Task: estimate the r2SCAN+rVV10 result for C2H4LiO5P(021) [P21/c] (terminated by half a plane of H, with LiO beneath, from the bulk band edges).
Answer: electron affinity (EA) 1.5 eV

Task: estimate the r2SCAN meta-GGA result for a neutral vacant lithium site (Va_{Li}) in cubic perovskite LiBaF3 (Li-rich chemical potentials).
Answer: formation energy of the unrelaxed defect 7.62 eV and change in total magnetic moment 1 μ_B